First-principles data

A Zn atom (in C2H5Zn; bonded to C, and to 2 O of the surface) of the adsorbed product of the step O-H* + ZnEt2 → O-ZnEt* + C2H6 on hydroxylated wurtzite ZnO(10-10) with 3.0 on-top OH, 3.0 μ-OH and 3.0 H2O per square nanometre (θ = 0.75 nm⁻²) was studied in r2SCAN+rVV10 (remark: the product may have lower forms), where its bond length Zn-C equals 1.94 Å, its shortest bond length Zn-O (to the surface) equals 1.92 Å, its longest bond length Zn-O (to the surface) equals 2.02 Å and its height above the adsorbate-free surface's top heavy atom equals 0.2 Å.